Si (elemental silicon), substitutional In impurity paired with interstitial Ni, total spin moment of 0 μB in the +1 charge state and 1 μB in the 0 charge state
functional: r2SCAN + one-dimensional multiphonon theory with HSE06 coupling
remark: such values missed their lab check badly, and real capture can be far faster
direct multiphonon hole capture cross-section at 300 K, charge state 0: 9.8e-15 cm²

monoclinic hafnium dioxide (P2<sub>1</sub>/c, #14), C at the O position paired with Si at the Hf position, 4-fold Hf-coordinated O site, mean distance 2.20 Å, total magnetic moment 1 μB for q = -1 and 0 μB for q = -2
functional: HSE06 + one-dimensional multiphonon theory
remark: one charge is never the lowest (negative U); such values missed their lab check badly, and real capture can be far faster
electron capture cross section by direct multiphonon emission at 300 K for the defect in charge state -1: 1.1e-20 cm²
electron capture cross section by direct multiphonon emission at 150 K for the defect in charge state -1: 4.2e-22 cm²
electron capture cross section by direct multiphonon emission at 450 K for the defect in charge state -1: 1.1e-19 cm²
direct multiphonon rate coefficient for electron capture at T = 300 K into the defect with initial charge q = -1: 1e-13 cm³/s
local Arrhenius activation energy of the electron-capture cross-section σ<sub>n</sub> at about 300 K, trap charge -1 before capture: 0.14 eV

AlN (aluminium nitride), antisite Al on the N sublattice, total spin moment of 2 μB in the 0 charge state and 1 μB in the -1 charge state
functional: r2SCAN + one-dimensional multiphonon theory with HSE06 coupling
remark: from an extrapolated curve; depends on where the coupling is taken; such values missed their lab check badly, and real capture can be far faster
electron capture cross section by direct multiphonon emission at 300 K for the defect in charge state 0: 1e-18 cm²

InGaZnO<sub>4</sub> (indium gallium zinc oxide) (P2/m, #10), Si at the Ga position paired with interstitial F, ordered cation arrangement, net magnetization 1 μB (q = +1), 0 μB (q = 0), local-minimum rather than ground-state structure for q = 0
functional: DD-r2SCAN + one-dimensional multiphonon theory with HSE06 coupling
remark: the same atoms are lower as another defect; one vibration describes it poorly; the carrier changes its orbital on the way; other routes probably dominate; such values missed their lab check badly, and real capture can be far faster
electron capture cross section by direct multiphonon emission at 300 K for the defect in charge state +1: 3.9e-17 cm²

α-aluminium oxide (R-3c, #167), interstitial Ta, total magnetic moment 0 μB for q = +3 and 1 μB for q = +2, metastable configuration at q = +2
functional: HSE06 + one-dimensional multiphonon theory
remark: one charge is never the lowest (negative U); it has rearranged away from the named sites; from an extrapolated curve; other routes probably dominate; such values missed their lab check badly, and real capture can be far faster
electron capture cross section by direct multiphonon emission at 300 K for the defect in charge state +3: 1.8e-17 cm²
electron capture cross section by direct multiphonon emission at 150 K for the defect in charge state +3: 1.8e-17 cm²
electron capture cross section by direct multiphonon emission at 450 K for the defect in charge state +3: 3.5e-17 cm²
direct multiphonon rate coefficient for electron capture at T = 300 K into the defect with initial charge q = +3: 3.5e-10 cm³/s
local Arrhenius activation energy of the electron-capture cross-section σ<sub>n</sub> at about 300 K, trap charge +3 before capture: 0.03 eV

4H-carborundum (P6<sub>3</sub>mc, #186), Mg at the Si position paired with antisite Si on the C sublattice, Si on h and C on k, m = 2 μB at charge +2, m = 1 μB at charge +1, q = +2 in a metastable configuration
functional: DD-r2SCAN + one-dimensional multiphonon theory with HSE06 coupling
remark: it has rearranged away from the named sites; one charge is never the lowest (negative U); depends on where the coupling is taken; such values missed their lab check badly, and real capture can be far faster
direct multiphonon hole capture cross-section at 300 K, charge state +1: 4.4e-18 cm²

wurtzite GaN (P63mc), B on Ga's site next to Li on Ga's site, net spin 1 μB at charge +1 and 0 μB at charge 0, in a metastable form at charge +1
functional: HSE06 + one-dimensional multiphonon theory
remark: the same atoms are lower as another defect; from an extrapolated curve; such values missed their lab check badly, and real capture can be far faster
direct multiphonon hole capture cross-section at 300 K, charge state 0: 7.3e-16 cm²
direct multiphonon hole capture cross-section at 150 K, charge state 0: 9.8e-16 cm²
direct multiphonon hole capture cross-section at 450 K, charge state 0: 6.3e-16 cm²
direct multiphonon hole capture coefficient at 300 K for the defect in charge state 0: 7.4e-09 cm³/s
E<sub>a</sub> of the hole-capture cross-section σ<sub>p</sub>(T) around 300 K (initial charge state q = 0): -0.01 eV

ordered Hf<sub>0.5</sub>Zr<sub>0.5</sub>O<sub>2</sub> (Pc, #7), Y at the Zr position paired with interstitial H, total spin moment of 0 μB in the 0 charge state and 1 μB in the -1 charge state
functional: r2SCAN + one-dimensional multiphonon theory with HSE06 coupling
remark: one charge is never the lowest (negative U); one charge would lose its carrier to a band; from an extrapolated curve; such values missed their lab check badly, and real capture can be far faster
electron capture cross section by direct multiphonon emission at 300 K for the defect in charge state 0: 1.7e-19 cm²